{"formula": "Si dangling bond (backed by two Ge and one Si) with As in place of the Si near the interface of HfO2/SiO2 on Si0.75Ge0.25(001) strained to Si", "case": "0.6-Å depth in Si0.75Ge0.25 relative to interface 4, where the lower (001) face of Si0.75Ge0.25 meets SiO2", "xc": "HISS", "remark": "one site in one model; not checked against measurements", "passivation reaction energy (negative if exothermic) exchanging atoms with grey As and Si (Fermi level at mid-gap of Si0.75Ge0.25) [eV]": -1.58}